First-principles data

| Compound | Symmetry | System | Theory | Remark | Result |
|---|---|---|---|---|---|
| reactant complex of the gas-phase protolysis TaH2(CH3O)Cp2 + CH3OH → TaH(CH3O)2Cp2 + H2 | - | S = 0 | ωB97M-V//ωB97X-D3(BJ) | not checked against measurements | 298 K enthalpy referenced to the isolated reactants -46.6 kJ/mol |
| non-crystalline SiC hydrogenated to 42 at.% H (cell formula Si40C44H60) | - | reaction Si-Si + HBr → Si-Br + H-Si of one molecule with one Si-Si bond, site-averaged over 3 representative bonds | rev-vdW-DF2 on r2SCAN+rVV10 geometries | the same calculation in r2SCAN+rVV10 missed its lab check on reaction energies; the glass is a bond-switching model; many such bonds gave no path | energy of reaction from the separated gas molecule and glass, negative when energetically favored 0.61 eV |
| Pd2Si | P-62m, No. 189 | lithium incorporated on the silicon sublattice, most stable of the symmetry-inequivalent sites | PBEsol on r2SCAN geometries | not checked against measurements | solution energy of Li relative to bulk Li and bulk Si 1.11 eV |
| 4H-SiC | P6_3mc, No. 186 | complex formed by boron incorporated on the silicon sublattice and magnesium incorporated on the silicon sublattice, both on k sites of Si, spin moment 2 μB in charge state +1 and 3 μB in charge state 0 | HSE06 | the spin is unsure; a lower electronic state was found; such barriers missed their lab check, and real ones can be far lower | classical h⁺ capture barrier (CCD curve crossing, q_initial = 0) 0.06 eV |
| a shorted capacitor of wurtzite ZnO (0001) between MoSi2(110) electrodes | - | 8 cation planes thick, tetragonal MoSi2 strained to fit the film, abrupt single-domain model, planes counted from the interface that the polarization points away from | r2SCAN+rVV10 | not checked against measurements; the electrode is strained by up to 5.6% | layer-averaged cation Bader charge (cation layer 7) 1.26 e; layer-averaged cation Bader charge (cation layer 8) 1.00 e |
| Rh | Fm-3m | free-standing 3.08 nm thick (111) film, 14 atomic layers, with 8 O atoms/nm² adsorbed in an ordered layer on the top face, 300 K, current along [10-1] | r2SCAN | not checked against measurements; for the clean film: magnetic here, unlike the bulk, perhaps spuriously; for the clean film: functionals differ widely on its moments | ballistic conductance normalised by that of the bare film for the same transport direction 0.843 |
| near-interface N_O plus H in an a-Al2O3/a-InGaZnO4 stack | - | 6.6 Å deep in a-InGaZnO4, measured from interface 2 | HISS | one site in one model; includes a wider rearrangement of the stack; its depth differs with its charge; not checked against measurements | binding energy of H relative to a free H atom (positive if bound), charge state +1 before and after binding 4.26 eV |
| monoclinic HfO2 | P2_1/c, No. 14 | complex formed by carbon incorporated on the oxygen sublattice and tin incorporated on the hafnium sublattice, charge -1, spin 1/2, on the O site with 4 Hf at a mean 2.20 Å, about C1 symmetry, nucleus: Hf with 6 O at 2.05 to 2.28 Å and 1 C at 2.31 Å, 2.31 Å from the atom with the most spin | HSE06 | this charge is never the stable one; the isotropic part lacks core polarization | smallest-magnitude principal value of the ¹⁷⁷Hf hyperfine tensor 92.7 MHz; ¹⁷⁷Hf A-tensor eigenvalue of intermediate magnitude 94.9 MHz; ¹⁷⁷Hf HFC principal value A_ii (greatest in magnitude) 138 MHz |